Computed values

crystal, space group, case, measured, functional, remark, result
H2As2ZrO6, P-3, -, -, r2SCAN meta-GGA, -, electron effective mass 1.25 m_0
GeSiO4, Cmmm, at 9 gigapascals, -, r2SCAN meta-GGA, without LO-TO splitting, maximum zone-center phonon frequency (no LO-TO splitting) 946 1/cm
Ti2AlC, R3m, -, "Ti2AlC (211 MAX phase, P63/mmc): resistivity = 36 μΩ cm (300 K); Ti2AlC (P63/mmc): resistivity = 40 μΩ cm (ceramic)", r2SCAN meta-GGA, -, phonon-limited basal-plane resistivity at 300 K 9.922 μΩ cm; c-axis resistivity due to electron-phonon scattering at 300 K 89.88 μΩ cm; total EPC strength λ 0.158; electron mean free path at 300 K 14.06 nm
CuPt-type InGaP2, -, ε_biax = +1% in the (10-10) plane, -, DFT (PBEsol), -, total energy per atom referenced to zero strain 1.835 meV/atom; average in-plane stress (tensile positive) 1.437 GPa